| Formula | Theory | Result |
|---|---|---|
| Se in Al26Ga22N48 | VASP (PBEsol, Makov-Payne) | (+/−) depth -0.617 eV; correlation energy U 1.32 eV |
| sulfur in Al39Ga4In5N48 | Our DFT code (r2SCAN, Freysoldt) | (+/−) depth -0.297 eV; optical ionisation energy 0.626 eV |
| S in strained Al48N48 (ε = −2%) | Our DFT code (r2SCAN, Freysoldt) | (+/−) depth 0.307 eV; correlation energy U 0.654 eV |
| C in strained Al36Ga12N48 (ε = +2%) | Our DFT code (r2SCAN, Freysoldt) | (+/−) depth 0.826 eV; correlation energy U 0.485 eV |
| Sn in strained Al28Ga19In1N48 (ε = +2%) | Our DFT code (r2SCAN, Freysoldt) | (+/−) depth -0.242 eV; correlation energy U 0.571 eV; optical ionisation energy 0.884 eV |
| Sn in strained Al26Ga19In3N48 (ε = +2%) | Our DFT code (r2SCAN, Freysoldt) | (+/−) depth -0.399 eV; correlation energy U 0.878 eV; optical ionisation energy 0.941 eV |
| Se in Al44Ga4N48 | VASP (PBEsol, Makov-Payne) | (+/−) depth -0.101 eV; correlation energy U 0.314 eV |
| Ge in strained Al30Ga18N48 (ε = +1%) | VASP (PBEsol, Makov-Payne) | (+/−) depth -0.354 eV; correlation energy U 0.801 eV |
| C in Al16Ga28In4N48 at +2% strain | HSE (32% exact exchange) with Kumagai-Oba charge correction | (+/−) depth 0.434 eV; correlation energy U 1.09 eV; optical ionisation energy 0.747 eV |
| Se in Al42Ga6N48 at −1% strain | Our DFT code (r2SCAN, Freysoldt) | (+/−) depth -0.0102 eV; optical ionisation energy 0.857 eV |
| C in strained Al40Ga8N48 (ε = −1%) | VASP (PBEsol, Makov-Payne) | (+/−) depth 0.622 eV; optical ionisation energy 2.22 eV |
| C in strained Al37Ga8In3N48 (ε = −1%) | VASP (PBEsol, Makov-Payne) | (+/−) depth 0.531 eV; optical ionisation energy 0.973 eV |
| Se in Al34Ga14N48 | VASP (PBEsol, Makov-Payne) | (+/−) depth -0.587 eV; correlation energy U 1.27 eV; optical ionisation energy 0.0774 eV |
| C in strained Al35Ga10In3N48 (ε = −1.5%) | Our DFT code (r2SCAN, Freysoldt) | (+/−) depth 0.516 eV; correlation energy U -0.180 eV; optical ionisation energy 2.02 eV |
| O in strained Al20Ga26In2N48 (ε = +1.5%) | VASP (PBEsol, Makov-Payne) | (+/−) depth -0.646 eV; optical ionisation energy 0.177 eV |
| C in strained Al17Ga29B2N48 (ε = −0.85%) | Our DFT code (r2SCAN, Freysoldt) | (+/−) depth 0.0135 eV; correlation energy U 0.0602 eV |